Calculated properties

Formula & Space group & Case & Functional & Remark & Isotropic hyperfine coupling constant of ¹⁷⁷Hf [MHz] & ¹⁷⁷Hf anisotropic hyperfine parameter b (A∥ = a + 2b) [MHz] \\
\hline
monoclinic HfO$_2$ & - & Ag-for-Hf substitution, charge -2, spin 1/2, about C1 symmetry, nucleus: Hf with 7 O at 1.97 to 2.25 Å, 3.82 Å from the atom with the most spin & r2SCAN on HSE06 geometries & hardly checked against measurements for such a metal; the isotropic part lacks core polarization & 5.69 & 0.96 \\
hafnium zirconium oxide HfZrO$_4$ & Pc, #7 & N–N defect pair ($\mathrm{N_{O}}$–$\mathrm{N_{O}}$), polar orthorhombic phase, Hf and Zr in alternate (001) planes, charge -1, spin 1/2, on the O site with 2 Hf and 1 Zr at a mean 2.11 Å and the O site with 2 Hf and 2 Zr at a mean 2.19 Å, about C1 symmetry, nucleus: Hf with 6 O at 2.04 to 2.25 Å and 1 N at 2.17 Å, 2.17 Å from the atom with the most spin & DD-PBE0 on HSE06 geometries & this charge is never the stable one; the isotropic part lacks core polarization & -18.0 & -0.63 \\